DFT results

* Ba5Nb4O15 (P-3m1): r2SCAN formation enthalpy -3.21 eV/atom
* MoCo$_{2}$Ni intermetallic (Fmmm, #69): PBEsol compression modulus 280 GPa
* (100) GeSi$_{2}$ surface (I4$_{1}$/amd, #141), 7.8 Å film, hydrogen-capped: PBEsol EA 3.49 eV
* Sc2Se (P-3m1), neutral Se vacancy, 27-atom cell: r2SCAN density of electronic states g(E) within roughly 0.4 eV on either side of the Fermi level 1.145 states/eV per atom